CuIn5S4Se4 in P-42m by DFT-HSE06 → calculated maximum bandgap in the neighbourhood of the Fermi energy 1.355 eV, calculated E_LUMO − E_HOMO 1.355 eV; vs lab value: CuIn5S4Se4 (phase not stated): band gap 1.3 eV (film, spray pyrolysis)
AuPd₈Sn₆ in R3̄ by PET-OMat-S (machine-learned potential) → lowest zone-center optical phonon frequency (negative if imaginary) 27.94 cm⁻¹
wurtzite-stannite copper zinc silicon sulfide, Se substituting for S (site 1 of 3), 1 out of 16 by DFT-HSE06 → calculated maximum bandgap in the neighbourhood of the Fermi energy 2.565 eV, calculated E_LUMO − E_HOMO 2.565 eV; vs lab value: undoped Cu2ZnSiS4 (wurtz-stannite, Pmn21): band gap 2.97 eV (300 K, indirect)
stannite-type Cu₂GeHgS₄, Pt substituting for Hg, 1 out of 4 by BEEF-vdW → energy of substitution 0.57 eV
Y6Ga2Al in P-62m, (10-10) surface, 20.2 Å film by r²SCAN+SOC → electronic density of states near the Fermi level (within about 0.2 eV) 1.203 states/eV per atom
Au₃In₃Sb in R3̄, Pb substituting for In, 1 out of 12 by vdW-DF-C09 (remark: doubtful: it includes the strain energy of another functional's geometry) → energy of substitution 0.17 eV
Au₃SbSn₂(010) in C2/c, d_slab = 8.5 Å by DFT-PBEsol → γ_surf 0.75 J/m²
CsI₃Ni(101̄0) in P6₃/mmc, d_slab = 6.8 Å by PBEsol+DMFT (remark: not the ground state) → max. long-lived d moment (PM state) 1.890 Bohr magnetons, largest instantaneous d-electron local moment 1.922 Bohr magnetons
Mg₂Pd₃Y in P4/mmm, Ca substituting for Y, 1 out of 4 by r²SCAN+D3(BJ)-ATM+SOC → energy of substitution 0.44 eV
chromium silicon telluride in R3̄, two-dimensional crystal, 1-layer by rSCAN → maximum site-projected spin moment 3.312 Bohr magnetons
GaRu₃Sc₄ in R3̄m, neutral Ru-site vacancy (8-fold site), 32-atom supercell by DFT-HSE06 → electronic density of states near the Fermi level (within about 0.4 eV) 0.451 states/eV per atom
Ag₂BeS₄Sn(100) in I4̄2m, d_slab = 13.1 Å by HISS → ionization potential (IP) 6.19 eV
Zn4Al3 in P63/m, neutral Zn-on-Al antisite, 28-atom cell by HISS → electronic density of states near the Fermi level (within about 0.4 eV) 0.298 states/eV per atom
PuH3 in P63/mmc by MS1 (remark: not the ground state) → electronic density of states near the Fermi level (within about 0.4 eV) 1.156 states/eV per atom, spin polarization P close to the Fermi level 98.10 %, maximum site-projected spin moment 4.899 Bohr magnetons
Hf₄Sb₂VZr₂ in Amm2 by DFT (LDA) (remark: doubtful: it includes the strain energy of another functional's geometry) → mixing enthalpy with respect to P6̄2m Zr₆VSb₂ and P6̄2m Hf₆VSb₂ 22.54 meV atom⁻¹
CCrNW in P3m1, S substituting for N, 1 out of 9 by DFT-r2SCAN → electronic density of states near the Fermi level (within about 0.4 eV) 0.528 states/eV per atom